DFT results

K₂CdZnF₆ (P4/mmm, no. 123) | r2SCAN | mass density: 4.09 g/cc | E_compound − E_competing phases: 21 meV per atom | cohesive energy of the solid: 3.70 eV/atom
Ti₂BC (Cmcm, no. 63) | r2SCAN | theoretical bandgap: 0.00 eV
Y₂O₂(O₂) (C2/m, no. 12), (001) surface | PBEsol | γ_surf: 1.02 J/m²
Mg₅Ta₃N₈ (R-3m, no. 166) | r2SCAN | cell volume per atom: 10.4 Å³ per atom
rock salt MgSe (Fm-3m, no. 225) | HSE06 | theoretical smallest direct gap: 3.59 eV | theoretical E_gap with SO coupling: 2.52 eV [expt.: MgSe (zinc blende, F-43m): band gap 4.05 eV (300 K)]
Cr₅B₂P (I4/mcm, no. 140) | PBEsol | magnetic moment per atom: 0.00 μB/atom
Li₄P₂O₈·4H₂O (P2₁/c, no. 14) | r²SCAN+rVV10 | shear modulus: 21 GPa | modulus of elasticity: 55 GPa
Rb2LiVS4 (Fddd) | r2SCAN | magnetic moment per atom: 0.00 μB/atom
alpha-FeSO4 (Cmcm) | the RPA on the spins' coupling (on r²SCAN+U's orbitals) (remark: too small to rank the orders) | RPA energy difference ΔE = E(AFM) − E(FM): -4 meV per magnetic atom
Co₈H (R-3m, no. 166), double counting: fixed, bands: pbesol, kelvin: 600 | PBEsol+DMFT at 600 K with a fixed double counting | percentage of magnetic-ion-derived states at the poorer edge of the DMFT gap Eg, reported as 0 if Eg is zero or set by a wide band: 0.00 % | site-averaged persistent magnetic moment μ_Co in DMFT: 0.71 μ_B
KSc₂F₇ (Cmmm, no. 65) | HSE06 | HSE06 bulk modulus: 79 GPa | G_HSE06: 36 GPa | elastic modulus E at the HSE06 level: 94 GPa
Ca₄Ni₂RhC₅ (C2/m, no. 12) | r2SCAN | mass density: 3.81 g/cc | E_compound − E_competing phases: 20 meV per atom | cohesive energy of the solid: 5.38 eV/atom | N(EF): 0.21 per eV per atom
SrCo₄B₄ (P4₂/n, no. 86) | r2SCAN | cell volume per atom: 10.5 Å³ per atom
ZnGaAsS (R3m, no. 160) | AFQMC on cohesion (with the RPA's size correction) | cohesive energy from auxiliary-field quantum Monte Carlo: 3.26 eV/atom | proportion of the cohesion energy arising from correlation effects: 43 %
NaLaTa₂O₇ (I-4m2, no. 119) | derived from the RPA on formation and cohesion (on r²SCAN's orbitals) | RPA formation energy per O atom: -4.91 eV
ullmannite-type IrSbSe (P213) | r²SCAN with spin-orbit coupling | r2SCAN+SOC band gap: 1.42 eV
Gd₃CuO₆ (Cmc2₁, no. 36) | r²SCAN+U | cell volume per atom: 13.8 Å³ per atom
Sr2P4O12·6H2O (P-1) | r²SCAN+rVV10 | formation energy: -1.93 eV/atom [expt.: Sr(H2PO4)2(H2O) (phase not stated): formation enthalpy -819.4 kcal/mol (298 K)]
Pt2Sc2O7 (Fd-3m) | r2SCAN | shear modulus: 116 GPa | modulus of elasticity: 297 GPa
Al₂CTe (I-42d, no. 122) | diffusion Monte Carlo on cohesion (with LDA's fixed nodes, against r²SCAN+rVV10) | DMC correction to the cohesive energy: -0.12 eV/atom
AgInTe2 (I-42d) | HSE06 | theoretical bandgap: 0.99 eV [expt.: band gap 0.96 eV (chalcopyrite)]
Cu3FeS8 (R-3) | the RPA on a reaction (on r²SCAN's orbitals, with some energies from r²SCAN+rVV10) (remark: from its rivals) | average potential for lithium uptake down to 0.05 V in the random phase approximation: 2.11 V
Zr3SnO8 (P-43m) | G0W0 with spin-orbit coupling | theoretical bandgap: 6.07 eV
Bi₃ScO₆ (R-3, no. 148) | r2SCAN | shear modulus: 44 GPa | modulus of elasticity: 113 GPa
LiBeAs (P4/nmm, no. 129) | the RPA on formation and cohesion (on r²SCAN's orbitals) | RPA cohesive energy: 3.07 eV/atom | RPA formation energy: -0.59 eV/atom
SrSeO₃ (P2₁/m, no. 11) | r2SCAN | magnetic moment per atom: 0.00 μB/atom
Er₃Co₂Ga₄ (P-6, no. 174), (20-21) surface | r2SCAN | γ_surf: 1.44 J/m²
spinel CoFe₂O₄ | HSE06 | theoretical bandgap: 1.69 eV
Sr₂MnO₄ (I4/mmm, no. 139) | the RPA on formation and cohesion (on r²SCAN's orbitals) (remark: from α-Mn) | RPA formation energy: -2.725 eV/atom
Ti₈C₃N₄ (C2/m, no. 12) | r2SCAN | formation energy: -1.50 eV/atom
MgB₄ (Pnma, no. 62) | PBEsol | mass density: 2.54 g/cc | E_compound − E_competing phases: -2 meV per atom [expt.: density 2.495 g/cm³ (pycnometry)]
Cs4SiS4 (P42/nmc) | HSE06, with r²SCAN's spin-orbit correction | theoretical absorber band gap in the cell: 3.68 eV